Computed values

La2TiPt4Ge3 in P-4m2, tetragonal | r2SCAN | bulk modulus K: 134 GPa